Simulation summary

formula	space group	case	functional	remark	result
am-In2O3	-	H atom (neighbours In at 1.88 Å (which has 4 O), In at 2.35 Å (4 O), In at 2.42 Å (5 O); nearest O at 2.86 and 2.89 Å) at an O vacancy holding one H (charge +1; as H on metal; the missing O was bonded to 3 In; nearest metals In at 2.2 Å, In at 2.2 Å, In at 2.3 Å, In at 3.8 Å and In at 3.8 Å)	r2SCAN meta-GGA	such values missed their lab check, which had only other elements; a learned potential made the glass	²H NMR quadrupolar coupling parameter C_Q 0.040 MHz; EFG tensor asymmetry 0.36
free pair of neutral boron and yttrium atoms	-	lowest electronic state found, relative to the separate atoms	scalar-relativistic ωB97M-V	not checked against measurements	interatomic potential at 0.9 Å 62.04 eV; interatomic potential at 1 Å 37.63 eV; interatomic potential at 1.1 Å 22.79 eV; interatomic potential at 1.2 Å 13.89 eV; interatomic potential at 1.3 Å 8.528 eV; interatomic potential at 1.4 Å 5.148 eV
substitutional Cu on the Ta site in amorphous Ta4N5	-	mean over sites	PBEsol on r2SCAN geometries	not checked against measurements; a learned potential made the glass; only 1 site gave a value; sites were chosen for an easy hop of the host's atom	Em (hop into adjacent Ta vacancy) 0.39 eV
aqueous cleavage of the Ti-N bond of Ti(OH)3-NH2 (a cluster model of the oxidised surface of a nitride of Ti) by HO2⁻ (keeping its O-O bond)	-	3 further explicit waters, etchant at 1 mol/L, a path on which the metal first binds the new group	ωB97M-V/C-PCM//B3LYP-D4	this method missed its lab check; includes the metal's uptake of water; the metal may hold too few waters	relative Gibbs energy of the pre-reactive complex (25 °C, separated reactants as zero) -51.2 kJ/mol; ΔG‡(TS1) vs. separated reactants (Ti–O formation, 25 °C) -1.5 kJ/mol; ΔG(INT) relative to isolated reactants (bond unbroken, new metal-bound group other than H₂O, T = 25 °C) -55.7 kJ/mol; ΔG(isolated reactants → transition state 2) for cleavage of the Ti–N bond at 25 °C -40.3 kJ/mol; ΔG(separated reactants → product complex) at 25 °C -67.2 kJ/mol
amorphous In-Ga-Zn oxide (In:Ga:Zn = 1:4:1)	-	In atom (with a share of the trapped electrons; neighbours O at 2.09, 2.25, 2.34 and 2.45 Å; nearest metal Ga at 2.61 Å; 1.09 Å from the defect) at an O vacancy (charge 0; the missing O was bonded to 1 In and 2 Ga; nearest metals In at 1.1 Å, Ga at 1.5 Å, Ga at 3.2 Å, Ga at 3.3 Å and Ga at 3.4 Å)	HSE06 on r2SCAN geometries	such values missed their lab check, which had only other elements; a learned potential made the glass; includes a lasting rearrangement of the glass	¹¹⁵In nuclear quadrupole coupling constant (C_Q) -511 MHz; EFG tensor asymmetry 0.12
clean (100) surface of tungsten	-	one impact of a neutral 25 eV He atom, incident along the normal, on a line that passes 1.87 Å from W at the top and 0.60 Å from W 1.5 Å below the top, slab at 0 K, at the moment of the greatest force on the projectile	r2SCAN meta-GGA	not checked against measurements; one trajectory, not a mean	E_pot − E_pot(slab at rest, projectile at ∞) 17.55 eV
alpha-quartz SiO2	-	diffusion of interstitial Cr, path: the lowest for long-range travel along one line, charge +2	DFT (PBEsol)	the supercell may bias an open shell's anisotropy; not checked against measurements	ΔP_min, lowest principal value of the transition-state elastic dipole tensor less the orientational average of the ground-state one (P > 0 for expansion) 0.2 eV; middle eigenvalue of ΔP = P_saddle − ⟨P_ground state⟩, with ⟨ ⟩ the average over orientations (positive for lattice expansion) 1.0 eV; maximum eigenvalue of the elastic dipole difference P_saddle − ⟨Pgs⟩, with ⟨ ⟩ the average over orientations (positive = expansive) 2.5 eV
zinc-blende GeSi	F-43m	Cd on Ge's site	r2SCAN with HSE06 band edges	a charge may not be stable	(0/1-) defect level above the top of the valence band 0.41 eV; (0/1-) defect level below the bottom of the conduction band 0.69 eV; (1-/2-) defect level above the top of the valence band 0.80 eV; (1-/2-) defect level below the bottom of the conduction band 0.30 eV
asymmetric 44.4° grain boundary (1 -11 5)/(-1 -1 1) (Σ21) in bcc Mo	-	-	LAK + Landauer transport	the same calculation in r2SCAN missed its lab check; a form of nearly equal energy has another resistance	areal resistance 0.854 fΩ m²; average electron reflection coefficient, incident from the (1 -11 5) grain 50.0 %; average electron reflection coefficient, incident from the (-1 -1 1) grain 49.7 %; Landauer conductance per unit area 0.5839 ×10¹⁵ S/m²
hydroxylated monoclinic ZrO2(-111), with 4.5 bridging OH per nm²	-	O atom (bonded to H and C, and to Zr of the surface; donating an H bond to O) of intact adsorbed hexafluoroacetylacetone (enol), coverage 0.75 per nm²	HSE06 ΔSCF on r2SCAN+rVV10 geometries	not checked against measurements; at best metastable, as a reacted form is lower; a bond of the surface opens	core-level O 1s binding-energy shift (relative to O bonded to H and C in gaseous Hhfac) -2.34 eV
transition state for WF6 + HOSiH2OSiH2OH → W(OSiH2OSiH2OH)F5 + HF in the gas phase	-	singlet path; second reactant: a molecular model of a pair of neighbouring silanols; surface modeled: silica	ωB97X-D3(BJ)	-	breaking tungsten–fluorine bond distance 2.21 angstrom; MBO of the breaking W–F bond 0.47; breaking hydrogen–oxygen bond distance 1.28 angstrom; MBO of the breaking H–O bond 0.33; d(W–O) of the forming bond 2.00 angstrom; Mayer bond order of the forming W-O bond 0.82
SiO2/Si(001) (model 3)	-	Si atom (bonded to 1 O at 1.64 Å and 3 Si at 2.33 to 2.35 Å; 2.9 Å from the defect's centre; 2.4 Å into the Si from the interface) at a regular Si-Si bond with added F (charge 0; spin moment 1 μB; 0.5 Å into the Si from the interface) in a stack	PBEsol ΔSCF on HSE06 geometries	atoms' shifts narrowly missed their lab check; one small model of the interface; the passivant doesn't stay bonded at the defect; the named bond stays whole, and another breaks; the frozen core made Si's shifts 12% too large in test molecules	Si 2p initial-state shift with respect to the average binding energy in the interior of the silicon without the defect 0.13 eV; screening contribution to the Si 2p binding-energy shift with respect to the average inside the silicon without the defect 0.36 eV
amorphous InGaZnO4 generated with a cooling rate of 270 K/ps	-	H atom (neighbours Ga at 1.80 Å (which has 4 O), In at 1.96 Å (4 O); nearest O at 2.54 and 2.65 Å) at an O vacancy holding one H (charge +1; as H on metal; the missing O was bonded to 1 In, 1 Ga and 1 Zn; nearest metals Ga at 2.0 Å, In at 2.1 Å, Zn at 2.7 Å, In at 3.1 Å and Ga at 3.4 Å)	HSE06 on r2SCAN geometries	such values missed their lab check, which had only other elements; a learned potential made the glass	²H NMR quadrupolar coupling parameter C_Q 0.060 MHz; EFG tensor asymmetry 0.17
4H-SiC (space group P6₃mc) in which Bi replaces 2.78% of the C atoms (1.3×10²¹ cm⁻³)	-	periodic array of neutral dopants, site beside 4 Si (hexagonal), at the undoped r2SCAN lattice, site symmetry 3m, no spin-orbit coupling	HSE06 on r2SCAN geometries	this method missed its lab check; another form is close in energy, and other methods may prefer it; dopant states pin the Fermi level, so the carrier count is an estimate	c-axis optical effective mass of the undoped host at the same electron density in the rigid-band approximation 0.662 m₀; basal-plane (⊥ c) electron conductivity mass of the pristine host under equivalent rigid-band n-type doping 0.364 m₀
gas-phase reaction [SiCl2]2 → 2 SiCl2	-	-	a collision-limit estimate on CCSD(T)//PBE0-D3(BJ)	not checked against measurements	log10 k∞ (s⁻¹), upper bound, 200 °C 7.9; log10 k∞ (s⁻¹), upper bound, 300 °C 9.6; log10 k∞ (s⁻¹), upper bound, 400 °C 10.8
reaction NiO(dmap)* → Ni(dmap)* + O* on Ni(111)	-	dmap: 1-dimethylamino-2-propoxide	harmonic transition-state theory on r2SCAN+rVV10//rev-vdW-DF2	the same calculation in rev-vdW-DF2 missed its lab check on barriers	log10 k_fwd (s⁻¹) at 200 °C 9.0; log10 k_fwd (s⁻¹) at 300 °C 9.6; log10 k_fwd (s⁻¹) at 400 °C 10.1; log10 of the reverse rate coefficient in s⁻¹ per surface site at 300 °C, for unit coverages of the reacting species 11.7